formula & space group & theory & result \\
\hline
Na$_2$InUTe$_4$ & P2/m & r²SCAN+rVV10 & DOS at E$_F$ with SOC 0.24 per eV per atom \\
TaRuB & Pbam & r²SCAN & DOS at E$_F$ with SOC 0.51 per eV per atom; cohesive energy with SOC 7.29 eV/atom \\
HfTa$_4$Nb$_3$ & P4/mmm & r²SCAN & DOS at E$_F$ with SOC 1.36 per eV per atom; cohesive energy with SOC 6.84 eV/atom \\
Ti$_2$NbPtN & P4/mmm & r²SCAN & DOS at E$_F$ with SOC 0.58 per eV per atom; cohesive energy with SOC 6.26 eV/atom \\
NiPdPtAl & Pmmm & r²SCAN & DOS at E$_F$ with SOC 0.58 per eV per atom \\
Cr$_2$RhIr$_5$ & Amm2 & r²SCAN & DOS at E$_F$ with SOC 0.80 per eV per atom; cohesive energy with SOC 5.72 eV/atom \\
HfAuZn$_4$ & P6/mmm & r²SCAN & DOS at E$_F$ with SOC 0.35 per eV per atom \\
Sr$_2$PuZrN$_4$ & P2/m & r²SCAN & DOS at E$_F$ with SOC 0.017 per eV per atom \\
Y$_2$Ir$_3$PdSi$_4$ & P$\bar{4}$m2 & r²SCAN & DOS at E$_F$ with SOC 0.44 per eV per atom \\
Zr$_3$TiSb$_4$ & R3 & r²SCAN & DOS at E$_F$ with SOC 0.47 per eV per atom \\
La2PdAu3Sn4 & P-4m2 & r²SCAN & DOS at E$_F$ with SOC 0.43 per eV per atom \\
Ag2Sb3S6 & C2/m & r²SCAN & DOS at E$_F$ with SOC 0.43 per eV per atom \\
Ti4AuC2P & P-6m2 & r²SCAN & DOS at E$_F$ with SOC 0.65 per eV per atom \\
Sc$_6$Os$_7$Al$_{16}$ & Fm$\bar{3}$m & r²SCAN & DOS at E$_F$ with SOC 0.55 per eV per atom; cohesive energy with SOC 5.34 eV/atom \\
Sc6PtP2Se3 & C2/m & r²SCAN & DOS at E$_F$ with SOC 0.54 per eV per atom \\
Sc$_3$Pt$_2$Zn$_3$ & P$\bar{6}$2m & r²SCAN & DOS at E$_F$ with SOC 0.61 per eV per atom; cohesive energy with SOC 4.14 eV/atom \\
HfBe & Cmcm & r²SCAN & DOS at E$_F$ with SOC 0.87 per eV per atom; cohesive energy with SOC 5.02 eV/atom \\
AgPbSn2Br8 & P2/m & r²SCAN+rVV10 & DOS at E$_F$ with SOC 0.26 per eV per atom \\
Sr$_3$Pt$_3$Ga$_2$ & Pnma & r²SCAN & DOS at E$_F$ with SOC 0.27 per eV per atom \\
Ca$_2$Pd$_2$Hg & Immm & r²SCAN & DOS at E$_F$ with SOC 0.42 per eV per atom \\
HfPtGa & P$\bar{6}$2c & r²SCAN & DOS at E$_F$ with SOC 0.26 per eV per atom \\
Ta3Nb3Sb2 & Pmm2 & r²SCAN & DOS at E$_F$ with SOC 0.29 per eV per atom \\
AgAuZn$_3$ & Cmcm & r²SCAN & DOS at E$_F$ with SOC 0.26 per eV per atom \\
ZrTiIr$_2$ & Cmcm & r²SCAN & DOS at E$_F$ with SOC 0.34 per eV per atom; cohesive energy with SOC 6.75 eV/atom \\